Calculated properties

compound, space group, case, theory, remark, result
SrLu2HfO6, "R-3, #148", (0001)-plane biaxial strain: +2%, r²SCANh, -, calculated E_g^dir 5.065 eV
Rb4AgH5, "R-3m, #166", -, r²SCAN, -, electron effective mass m* 0.52 m_0
Rb2K2AgAuP2, Pm, "+1.5% biaxial strain in the (010) plane, other dimensions held", M06, -, calculated E_gap 2.39 eV
AgRhSe2, "R-3m, #166", -, r²SCAN, doubtful: the gap is so narrow that the bands may be crossed or inverted, calculated E_g^dir 0.491 eV
AgBGeS4, "I-4, #82", -, PBEsol, -, Debye characteristic temperature from elastic data 302.7 K
MnAlSi, "Pnma, #62", -, HSE06, -, formation energy 0.10 eV/atom
NbTa2Fe3, "P4/mmm, #123", -, HSE06, -, volume per atom 15.2 Å^3/atom
Cu4Ru2NiAl9, "P4mm, #99", -, optB86b-vdW, doubtful: it includes the strain energy of another functional's geometry, formation energy -0.33 eV/atom
V2Re7, "P-3m1, #164", -, MACE-MPA-0 (machine-learned potential), -, volume per atom 14.6 Å^3/atom
Ag3VS3Te, "R3m, #160", -, HSE06, -, calculated E_gap 1.59 eV
Ir2Co8NiPt, "C2, #5", -, PBEsol, -, average DOS within approximately ±0.4 eV of the Fermi level 1.326 states/eV per atom; near-E_F spin polarization -29.64 %; largest on-site spin moment 1.700 μB
MgCeNi2P2, "P-3m1, #164", -, HSE12s, -, volume per atom 15.0 Å^3/atom